Simulation summary

[transition-state theory on HSE06-D3(BJ)//r²SCAN+rVV10] amorphous InGaZnO4 surface with an OH density of 6.9 nm⁻², reaction [C4H9S]* + Ru(EtCp)2 → EtCp* + [C4H9S]Ru(EtCp) (Ru(EtCp)2 = bis(ethylcyclopentadienyl)ruthenium) at a full inhibitor layer of butanethiol (bound by BuSH + OH* → C4H9S* + H2O; 5.2 per nm²), surface cell area 1.16 nm², p = 10 Pa (remark: not checked against measurements; from a constrained structure, not a true saddle; one patch of a glass that a learned potential made; the final products' energy is unknown; the slab has a lower form; with estimated vibrations): log10 of net reaction events per site per second at 150 °C, disregarding competing reactions = -40.8, log10 of net reaction events per site per second at 250 °C, disregarding competing reactions = -33.3, log10 of net reaction events per site per second at 350 °C, disregarding competing reactions = -28.2